* monoclinic Hf11N15 [No. 12]: r2SCAN meta-GGA bulk modulus 180 GPa
* monoclinic Mg4HfO6 [No. 5]: r2SCAN meta-GGA computed band gap 5.68 eV
* rhombohedral MgSi2C2 [No. 166]: r2SCAN meta-GGA bulk modulus 168 GPa
* tetragonal Zn2SiSe4 [No. 82]: r2SCAN+rVV10 bulk modulus 50 GPa
* rhombohedral Ba4CaZnSe2O12 [No. 166]: r2SCAN meta-GGA shear modulus 64 GPa, Young's modulus 165 GPa
* Ti3Sb [Cmme]: r2SCAN meta-GGA shear modulus 41.6 GPa, Young's modulus 112 GPa
* HfCo2 [P63/mmc], (21-30) surface: r2SCAN meta-GGA surface energy 2.46 J/m²
* rhombohedral CsTa7Ru8Ge2As4Te2 [No. 166]: r2SCAN+rVV10 bulk modulus 128 GPa
* triclinic Na2Cu(SO4)2 [No. 2]: r2SCAN+U+rVV10 shear modulus 17 GPa, Young's modulus 43 GPa
* orthorhombic SrNb2O4 [No. 57]: HSE06 hybrid DFT computed band gap 1.86 eV
* 3R-AgScO2: HSE06 hybrid DFT volume 13.8 Å³ per atom
* tetragonal W7Tc5Zn2Si22 [No. 123]: r2SCAN meta-GGA volume 13.2 Å³ per atom
* ScInB [P-3m1], (0001) surface: r2SCAN meta-GGA work function 4.42 eV
* monoclinic Mg9Mo3O16 [No. 3]: r2SCAN+U bulk modulus 146 GPa
* Mg3SeS2 [Immm]: HSE06 hybrid DFT computed least direct gap 3.24 eV
* K2Ni2Si2O7 [P-31m]: r2SCANh computed band gap 4.88 eV
* Zr6C5As2 [P-3m1]: r2SCAN meta-GGA bulk modulus 189 GPa
* orthorhombic BaPdSe [No. 63]: r2SCANh computed band gap 0.94 eV
* rhombohedral Mn6Co13 [No. 148]: r2SCAN meta-GGA bulk modulus 182 GPa
* Ta3C2N [P63/mmc]: r2SCAN meta-GGA volume 11.0 Å³ per atom
* monoclinic Ba2Cu5Si2 [No. 12]: r2SCAN meta-GGA density 5.40 g/cm³, energy above competing phases 153 meV/atom, cohesive energy 3.76 eV/atom, states at Fermi level 0.48 per eV per atom
* PdGaGe [F-43m]: r2SCAN meta-GGA formation energy -0.32 eV per atom
* CuAlS2 [Pna21], (120) surface: r2SCAN+rVV10 surface energy 0.78 J/m²
* (0001)-oriented rhombohedral AcMg3Sb3 surface [No. 148]: r2SCAN+rVV10 surface energy 0.78 J/m²